Simulation summary

Formula	Space group	System	Functional	Result
Ba₅BiGe₂	I4/mcm, no. 140	neutral barium self-interstitial, calculated in a cell of 32 atoms	HSE03	density of electronic states g(E) within roughly 0.4 eV on either side of the Fermi level 0.593 states/eV per atom
GaMn	R-3m, no. 166	-	r2SCAN	density of electronic states g(E) within roughly 0.4 eV on either side of the Fermi level 0.584 states/eV per atom; spin polarisation of the electronic states near the Fermi level -36.30 %; maximum local spin moment 3.365 Bohr magnetons